Simulation summary

monoclinic In8N2As4BiSb (Cm, no. 8) | GGA-PBEsol | mean atomic volume 26 Å³ per atom
monoclinic Pb2HgO2Cl2 (C2/m, no. 12) | rev-vdW-DF2 | mean atomic volume 22 Å³ per atom